Compound	System	Functional	Remark	Ti 2p3/2 binding energy (referenced to the Fermi level, calibrated to one measured line) [eV]
(111)-oriented TiN with O on every N site of the next growth layer and H attached to one of every three such O atoms	surface Ti atom (bonded to 3 O, and to 2 F of the adsorbate; 1.0 Å above the adsorbate-free surface's top heavy atom) beside reacted F2 (split into 2 × F (on Ti)), surface coverage 1.08 nm⁻²	PBEsol ΔSCF on r2SCAN+rVV10 geometries	its lab check passed, but had no case like this; an idealized termination; its calibration, in a metal, may not carry over; other products may be lower	456.32
clean C54-TiSi2(001)	surface Ti atom (bonded to 9 Si, and to N of the adsorbate; 2.1 Å below the adsorbate-free surface's top heavy atom) beside reacted NF3 (split into N (on Si and Ti), F (on Si) and 2 × F (on Ti)), surface coverage 0.64 nm⁻²	PBEsol ΔSCF on r2SCAN+rVV10 geometries	its lab check passed, but had no case like this; the thin slab distorts; the surface is metastable, as it has a lower form; its calibration, in a metal, may not carry over; other products may be lower	453.65